| Compound | Space group | Case | Theory | Surface formation energy [J m-2] |
|---|---|---|---|---|
| TiNb4Te2S6 | P-1 | (01-1) surface plane | DFT-r2SCAN | 0.4 |